Computed values

MoReS4 in P-6m2
functional: LDA
N(E) within ~0.2 eV of E$_{F}$: 0.554 states/eV per atom

HfZrGeTiO8 in I-4
functional: GGA-PBEsol
effective mass of electrons: 2.40 m0

CoPt$_{2}$NiSi$_{4}$ (cobalt platinum nickel silicide) in Pm
functional: GGA-PBEsol
V/N: 13.2 Å^3/atom

MoSSe in P-6m2, P-6m2 order with 5% unlike pairs
functional: GFN1-xTB (tight binding)
remark: doubtful: it relaxed to a cell whose proportions differ from the given one's by over 8%
V/N: 19.1 Å^3/atom